Calculations on an In atom (neighbours O at 2.06, 2.19, 2.20 and 2.20 Å; nearest metal Zn at 3.00 Å; 2.22 Å from the defect) with the most spin in its sphere at an O vacancy (charge +1; the missing O was bonded to 1 In and 3 Zn; nearest metals Zn at 1.9 Å, Zn at 2.0 Å, In at 2.2 Å, Zn at 2.4 Å and Ga at 3.4 Å) in amorphous InGaZnO4 with LAK on r2SCAN geometries (remark: a learned potential made the glass; it may ionize in a larger cell; this form is never the stable one in HSE06) yield a net s spin on the atom (in its PAW sphere) of 0.159 electrons, a net p spin on the atom (in its PAW sphere) of 0.053 electrons and a net d spin on the atom (in its PAW sphere) of -0.002 electrons.

Calculations on a Ga atom (neighbours O at 1.84, 1.85, 1.86 and 1.92 Å; nearest metal Zn at 2.82 Å; 4.86 Å from the defect) at an O vacancy holding one H (charge 0; as H on metal; the missing O was bonded to 1 Ga and 3 Zn; nearest metals Zn at 1.4 Å, Ga at 1.8 Å, Ga at 3.2 Å, Zn at 3.4 Å and Ga at 3.6 Å) in amorphous In-Ga-Zn oxide (In:Ga:Zn = 1:3:2) with HSE06 on r2SCAN geometries (remark: a learned potential made the glass; this form is never the stable one in HSE06) yield a net s spin on the atom (in its PAW sphere) of 0.004 electrons, a net p spin on the atom (in its PAW sphere) of 0.004 electrons and a net d spin on the atom (in its PAW sphere) of 0.001 electrons.

Calculations on an O atom (neighbours Ga at 1.83 Å (which has 4 O), Ga at 1.83 Å (4 O), Zn at 2.07 Å (4 O); 2.55 Å from the defect) at an O vacancy (charge +1; the missing O was bonded to 2 Ga and 2 Zn; nearest metals Ga at 2.2 Å, Ga at 2.3 Å, Zn at 2.4 Å, Zn at 2.6 Å and Ga at 3.5 Å) in amorphous gallium-zinc oxide (2:1 Ga:Zn) with HSE06 on r2SCAN geometries (remark: a learned potential made the glass; this form is never the stable one in HSE06) yield a net s spin on the atom (in its PAW sphere) of 0.004 electrons and a net p spin on the atom (in its PAW sphere) of 0.034 electrons.

Calculations on an In atom (neighbours O at 2.04, 2.13, 2.14, 2.17 and 2.33 Å; nearest metal Ga at 3.22 Å; 5.02 Å from the defect) at an O vacancy (charge +1; the missing O was bonded to 1 In and 2 Ga; nearest metals Ga at 1.7 Å, Ga at 1.9 Å, In at 2.6 Å, Ga at 3.1 Å and Zn at 3.4 Å) in amorphous In-Ga-Zn oxide (In:Ga:Zn = 2:1:2) with LAK on r2SCAN geometries (remark: a learned potential made the glass; this form is never the stable one in HSE06) yield a net s spin on the atom (in its PAW sphere) of 0.002 electrons, a net p spin on the atom (in its PAW sphere) of 0.003 electrons and a net d spin on the atom (in its PAW sphere) of 0.001 electrons.

With DFT (r2SCAN), we obtain for an H atom (neighbours Zn at 1.73 Å (which has 4 O), Zn at 2.00 Å (4 O); nearest O at 2.56 and 2.62 Å) with the most spin in its sphere at interstitial H (charge 0; as H on metal; nearest metals Zn at 1.7 Å, Zn at 2.0 Å, Ga at 3.0 Å, Ga at 3.1 Å and Ga at 3.1 Å) in amorphous Ga-Zn oxide (Ga:Zn = 1:1) (remark: a learned potential made the glass; this form is never the stable one in HSE06) a net s spin on the atom (in its PAW sphere) of 0.201 electrons.

Calculations on a Zn atom (neighbours O at 1.94, 1.96 and 1.98 Å; H at 1.72 and 1.82 Å; nearest metal Ga at 3.05 Å; 1.72 Å from the defect) at an O vacancy holding two H (charge +1; as two H on metals; the missing O was bonded to 2 Ga and 1 Zn; nearest metals Ga at 1.7 Å, Zn at 1.8 Å, Ga at 2.9 Å, Zn at 3.5 Å and Zn at 3.5 Å) in amorphous gallium-zinc oxide (1:5 Ga:Zn) with HSE06 on r2SCAN geometries (remark: a learned potential made the glass; this form is never the stable one in HSE06) yield a net s spin on the atom (in its PAW sphere) of -0.015 electrons, a net p spin on the atom (in its PAW sphere) of -0.003 electrons and a net d spin on the atom (in its PAW sphere) of 0.084 electrons.

Calculations on a Zn atom (neighbours O at 1.89, 1.89 and 1.92 Å; H at 1.77 Å; nearest metal Zn at 2.79 Å; 1.77 Å from the defect) at interstitial H (charge 0; as H on metal; nearest metals Zn at 1.8 Å, Zn at 1.8 Å, Zn at 1.8 Å, In at 2.9 Å and Zn at 3.3 Å) in amorphous multicomponent oxide with In, Ga and Zn cations in a mole ratio of 5:1:6 with LAK on r2SCAN geometries (remark: a learned potential made the glass; the structure isn't a minimum in HSE06; this form is never the stable one in HSE06) yield a net s spin on the atom (in its PAW sphere) of -0.005 electrons, a net p spin on the atom (in its PAW sphere) of 0.010 electrons and a net d spin on the atom (in its PAW sphere) of 0.045 electrons.

With HSE06 on r2SCAN geometries, we obtain for an O atom (neighbours Zn at 1.93 Å (which has 3 O), In at 2.06 Å (5 O), Zn at 2.08 Å (4 O); 2.64 Å from the defect) at an O vacancy (charge +1; the missing O was bonded to 3 In and 1 Zn; nearest metals Zn at 1.8 Å, In at 2.1 Å, In at 2.1 Å, In at 2.9 Å and In at 3.1 Å) in amorphous indium-zinc oxide (1:1 In:Zn) (remark: a learned potential made the glass; it may ionize in a larger cell; this form is never the stable one in HSE06) a net s spin on the atom (in its PAW sphere) of 0.004 electrons and a net p spin on the atom (in its PAW sphere) of 0.069 electrons.

With HSE06 on r2SCAN geometries, we obtain for an H atom (neighbours Ga at 1.67 Å (which has 3 O), In at 2.09 Å (4 O), In at 2.43 Å (5 O); nearest O at 2.52 and 2.60 Å) at an O vacancy holding one H (charge 0; as H on metal; the missing O was bonded to 3 In and 1 Ga; nearest metals In at 2.0 Å, Ga at 2.1 Å, In at 2.2 Å, In at 2.3 Å and Zn at 3.2 Å) in amorphous multicomponent oxide with In, Ga and Zn cations in a mole ratio of 3:1:2 (remark: a learned potential made the glass; it may ionize in a larger cell; this form is never the stable one in HSE06) a net s spin on the atom (in its PAW sphere) of 0.025 electrons.

With DFT (r2SCAN), we obtain for an In atom (neighbours O at 2.04, 2.06, 2.14, 2.28 and 2.30 Å; nearest metal Ga at 3.29 Å; 5.08 Å from the defect) at an O vacancy (charge +1; the missing O was bonded to 1 In and 2 Ga; nearest metals Ga at 2.1 Å, Ga at 2.5 Å, In at 2.6 Å, In at 3.3 Å and Ga at 3.3 Å) in amorphous In-Ga oxide (In:Ga = 2:1) (remark: a learned potential made the glass; it may ionize in a larger cell; this form is never the stable one in HSE06) a net s spin on the atom (in its PAW sphere) of 0.008 electrons, a net p spin on the atom (in its PAW sphere) of 0.003 electrons and a net d spin on the atom (in its PAW sphere) of 0.001 electrons.

Calculations on an O atom (neighbours In at 2.10 Å (which has 7 O), In at 2.10 Å (5 O), In at 2.17 Å (4 O), In at 2.28 Å (7 O); 2.95 Å from the defect) at an O vacancy (charge +1; the missing O was bonded to 3 In and 1 Ga; nearest metals Ga at 2.1 Å, In at 2.1 Å, In at 2.3 Å, In at 2.5 Å and Ga at 3.3 Å) in amorphous indium-gallium oxide (1:1 In:Ga) with LAK on r2SCAN geometries (remark: a learned potential made the glass; this form is never the stable one in HSE06) yield a net s spin on the atom (in its PAW sphere) of 0.007 electrons and a net p spin on the atom (in its PAW sphere) of 0.057 electrons.

With HSE06 on r2SCAN geometries, we obtain for an O atom (neighbours Ga at 1.84 Å (which has 4 O), Ga at 1.93 Å (4 O), Ga at 1.95 Å (4 O); 2.48 Å from the defect) at an O vacancy (charge +1; the missing O was bonded to 1 In and 2 Ga; nearest metals In at 1.9 Å, Ga at 1.9 Å, Ga at 2.3 Å, Ga at 3.1 Å and Ga at 3.7 Å) in amorphous indium-gallium oxide (1:2 In:Ga) (remark: a learned potential made the glass; this form is never the stable one in HSE06) a net s spin on the atom (in its PAW sphere) of 0.009 electrons and a net p spin on the atom (in its PAW sphere) of 0.039 electrons.

Calculations on an O atom (neighbours Zn at 1.94 Å (which has 5 O), Zn at 1.99 Å (4 O), Ga at 2.11 Å (6 O), In at 2.15 Å (5 O); 2.35 Å from the defect) with the most spin in its sphere at interstitial H (charge 0; as H on metal; nearest metals Zn at 1.7 Å, Zn at 1.7 Å, Ga at 2.7 Å, Zn at 3.1 Å and In at 3.2 Å) in amorphous multicomponent oxide with In, Ga and Zn cations in a mole ratio of 1:1:2 with HSE06 on r2SCAN geometries (remark: a learned potential made the glass; the structure isn't a minimum in HSE06; this form is never the stable one in HSE06) yield a net s spin on the atom (in its PAW sphere) of 0.007 electrons and a net p spin on the atom (in its PAW sphere) of 0.186 electrons.

With DFT (r2SCAN), we obtain for an O atom (neighbours Zn at 1.91 Å (which has 4 O), Zn at 1.92 Å (3 O), Zn at 1.98 Å (4 O), Zn at 2.03 Å (4 O); 2.33 Å from the defect) with the most spin in its sphere at an O vacancy holding two H (charge +1; as two H on metals; the missing O was bonded to 1 In and 3 Zn; nearest metals In at 1.9 Å, Zn at 2.1 Å, Zn at 2.2 Å, Zn at 2.4 Å and In at 3.3 Å) in amorphous In-Zn oxide (In:Zn = 1:3) (remark: a learned potential made the glass; the structure isn't a minimum in HSE06; this form is never the stable one in HSE06) a net s spin on the atom (in its PAW sphere) of 0.005 electrons and a net p spin on the atom (in its PAW sphere) of 0.211 electrons.

With HSE06 on r2SCAN geometries, we obtain for an O atom (neighbours Ga at 1.87 Å (which has 3 O), Zn at 1.94 Å (4 O), Zn at 1.98 Å (4 O), Zn at 2.21 Å (4 O); 3.04 Å from the defect) at an O vacancy (charge +1; the missing O was bonded to 2 Ga and 1 Zn; nearest metals Ga at 1.7 Å, Zn at 1.9 Å, Zn at 2.5 Å, Ga at 3.2 Å and Zn at 3.6 Å) in amorphous gallium-zinc oxide (1:2 Ga:Zn) (remark: a learned potential made the glass; this form is never the stable one in HSE06) a net s spin on the atom (in its PAW sphere) of 0.005 electrons and a net p spin on the atom (in its PAW sphere) of 0.050 electrons.

With DFT (r2SCAN), we obtain for an H atom (neighbours Ga at 1.84 Å (which has 5 O); nearest O at 2.57 and 2.64 Å; H at 0.884 Å) at an O vacancy holding two H (charge +1; as H2; the missing O was bonded to 3 Ga; nearest metals Ga at 2.2 Å, Ga at 2.2 Å, Ga at 2.5 Å, In at 3.5 Å and Ga at 3.7 Å) in amorphous indium-gallium oxide (1:5 In:Ga) (remark: a learned potential made the glass; it may ionize in a larger cell; this form is never the stable one in HSE06) a net s spin on the atom (in its PAW sphere) of 0.043 electrons.